We ran ωB97M-V/C-PCM//B3LYP-D4 on the aqueous cleavage of the Si-O bond of Si(CH3)2(OH)-OSiH3 (a cluster model of a low-k organosilicate) by HF with H3O⁺ (3 further explicit waters, etchant at 1 mol/L, its parts already together, direct path with no adduct) (remark: this method missed its lab check) and found that its activation free energy at 25 °C (largest rise from the reactants or any earlier minimum) is 80.8 kJ/mol and its log10 of the reaction rate per bond in 1/s from the Eyring equation at 25 °C with the preassociated etchant complex at 1 M is -1.4. When acid hydrolysis of the Si–N bond in the silicon nitride cluster model SiF3-N(SiH3)2 by H3O⁺ in aqueous solution (1 M etchant, 2 more waters treated explicitly, associative channel) is calculated with ωB97M-V/C-PCM//B3LYP-D4 (remark: this method missed its lab check; ωB97M-V's Si-N barriers are far below those from measured etch rates), the activation free energy at 25 °C (largest rise from the reactants or any earlier minimum) is 82.4 kJ/mol and the log10 of the Eyring rate constant per bond (s⁻¹) at 25 °C and 1 M etchant is -1.6.